Simulation summary

interstitial H in a-InGaZnO$_{4}$ cooled at a rate of 3 K ps⁻¹ / HISS + transition-state theory with r2SCAN prefactors (remark: a learned potential made the glass; the activation energy is too high, to judge by measurements) / standard deviation across samples of the Arrhenius activation energy of defect diffusion, charge state +1, 100 to 400 °C 0.16 eV
a-In-Al-Zn-O (In:Al:Zn = 3:1:2) containing an H_i defect / r2SCAN + transition-state theory (remark: a learned potential made the glass; the activation energy is too high, to judge by measurements on In-Ga-Zn oxides) / standard deviation across samples of the Arrhenius activation energy of defect diffusion, charge state +1, 100 to 400 °C 0.11 eV